{"formula": "Pd5Zn2In2", "sg": "P-3m1", "xc": "DFT-r2SCAN", "energy of formation [eV per atom]": -0.5}
{"formula": "gold(I) iodide", "sg": "P4/nmm", "xc": "optB86b-vdW", "energy of formation [eV per atom]": 0.1, "experiment": "AuI (P42/ncm): formation enthalpy = 0.2 kcal/mol (298 K)"}
{"formula": "calcium titanate", "sg": "R-3c", "xc": "DFT-HSE06", "energy of formation [eV per atom]": -3.3, "experiment": "CaTiO3 (Pnma): formation enthalpy = -1660.6 kJ/mol (298 K)"}
{"formula": "InAsSe", "sg": "Pnma", "xc": "r2SCAN+rVV10", "energy of formation [eV per atom]": -0.4}